Computed values

formula; space group; case; method; remark; result
Pt5AgP; #123; -; PBEsol + SOC; -; "TCR at 300 K 0.35 % per K; specific electrical resistance at 77 K 5.2 μΩ-cm; 8 nm wire resistivity at 300 K along the best of three axes 39 μΩ-cm; 300 K current-weighted mean free path of conduction electrons 5.0 nm; Drude relaxation time at 300 K 9.3 fs; κ_e (Wiedemann–Franz, 300 K) 27 W/mK"
Nb2MoO8; #1; -; DFT-r2SCAN; without LO-TO splitting; highest optical phonon frequency at Γ 957 cm-1
PdHfF6; Fm-3m; -; DFT-r2SCAN; "has imaginary modes; without LO-TO splitting"; highest optical phonon frequency at Γ 665 cm-1
Ag2SnF6; #136; -; DFT-r2SCAN; -; cell volume per atom 16.4 A^3/atom
Lu2CAt2; #164; at 600 K; r2SCAN+rVV10; -; "median mean free path of heat-carrying phonons 9.7 nm; median heat-carrier speed 1.8 km/s; median heat-carrier lifetime 5.5 ps"
TiFe; #221; mobile electrons; r2SCAN + SOC; The undoped crystal's own electrons and holes change the coefficient by 10 μV/K or more up to 10²¹ per cm³ at 300 K, up to 10²¹ at 600 K and up to 10²¹ at 900 K, and the second set's often at heavier doping and lower temperature too. Those values, of which some even have their sign reversed, hang on the overlap, and on giving electrons and holes the same relaxation time. HSE06 gives these bands no gap; "thermopower S with 1e+18 carriers/cm³ at 900 K 12 μV K⁻¹; thermopower S with 1e+19 carriers/cm³ at 900 K 12 μV K⁻¹; thermopower S with 1e+20 carriers/cm³ at 900 K 12 μV K⁻¹; thermopower S with 1e+21 carriers/cm³ at 900 K 9 μV K⁻¹"
BaInP; #62; at 300 K; r2SCAN+rVV10; -; "a-axis lattice thermal conductivity 2.9 W/mK; lattice thermal conductivity along the b axis 4.0 W/mK; c-axis phonon thermal conductivity k_ph 3.1 W/mK"
BaCuN; C2/c; electrons; HSE06 + SOC; -; "thermopower S with 1e+18 carriers/cm³ at 300 K -344 μV K⁻¹; thermopower S with 1e+19 carriers/cm³ at 300 K -159 μV K⁻¹; thermopower S with 1e+20 carriers/cm³ at 300 K -46 μV K⁻¹"
Pr3Zn11; #71; -; DFT-r2SCAN; -; phonon energy at which the cumulative resistivity at 77 K reaches 50% of its total 9.2 meV
SrGa2Te4; #66; -; r2SCAN+rVV10; without LO-TO splitting; highest optical phonon frequency at Γ 240 cm-1
LaZrF7; P21; -; DFT-r2SCAN; signs depend on the cell's orientation; "Pockels tensor component r41 -0.03 pm/V; Pockels tensor component r12 -0.02 pm/V"
BaDyFe2O5; #51; -; DFT-HSE06; -; "ε_inf 4.76; optical index n 2.18; birefringence Δn 0.108; sub-bandgap reflectance 0.138; high-frequency polarizability α_∞ 15.5 Å³ per formula unit"